Computed values

Within DFT (r2SCAN), MgScRhPt [F-43m] is found to have a lattice constant a of 6.350 Å.
Indium-site cadmium in InGa3 [P4mm, No. 99] (1 in every 8 substituted) was studied in DFT-PBEsol, where its lattice constant a equals 4.104 Å, its lattice constant c equals 4.681 Å, its mean distance from the doped site to its 12 nearest neighbours equals 2.999 Å and its change in volume per atom equals -0.617 %.
Y2Ni3TlGe4 [P-4m2, No. 115] was studied in DFT (r2SCAN) (remark: doubtful: the k-mesh, or the interpolation on it, may be too coarse), where its lattice constant a equals 4.110 Å and its lattice constant c equals 10.30 Å.
Within DFT-PBEsol, a (100) film of ScPd2Cu (about 10 Å thick ({110} on the underlying tetragonal axes)) is found to have a lattice constant a of 4.025 Å, a lattice constant b of 7.324 Å, a mean distance to the nearest neighbour of 2.676 Å and a height between the outermost atoms of 7.997 Å.